Q: What does DFT (r2SCAN) give for the Be_Ga–Vac_Sb pair in zinc-blende gallium(III) antimonide (global-minimum configuration found for each charge state) (remark: one charge would lose its carrier to a band; not checked against measurements)?
A: The (0/+2) CTL above the VBM is -0.15 eV, the pressure coefficient of the (+2/0) charge transition level with respect to the valence band edge is -131 meV/GPa and the pressure dependence of the (+2/0) level depth below EC, d(EC − ET)/dP is 272 meV/GPa.

Task: estimate the ωB97M-V/SMD//B3LYP-D4 with no outer waters result for the aqueous conversion of [Ce(C4H5NO4)(H2O)6]⁺ (tricapped trigonal prismatic, doublet, ligand bound by 1 amine N and 2 carboxyl O) to [Ce(C4H6NO4)(OH)(H2O)5]⁺ (capped octahedral, doublet, ligand bound by 1 carboxyl O, protonated at amine N) (balanced by liquid water; ligand, in any protonation state: iminodiacetate) (remark: not checked against measurements; a structure keeps a stray imaginary mode).
Answer: standard Gibbs free energy change at 25 °C 41.4 kJ mol⁻¹

Q: What does r²SCAN+rVV10 give for the reaction H(g) → H(surface) on H-covered GaAs(110) at a coverage of 5.9 H atoms/nm², starting from the clean surface (lateral cell area of 1.35 nm²) (remark: this method missed its lab check on metals)?
A: The ΔEr averaged over coverage from 0 to this value is -2.49 eV.

Task: estimate the r²SCAN+rVV10 on rev-vdW-DF2 geometries result for an ordered monolayer of the thiol C4H10S (R-SH → RS* + ½ H2, R = butyl) on Pd(111) (clean surface) (remark: this kind of calculation missed its lab check; r2SCAN+rVV10's magnetism here may be an artefact).
Answer: grafting density giving the lowest per-molecule energy (of 3.81, 4.36 and 5.09) 3.81 molecules/nm²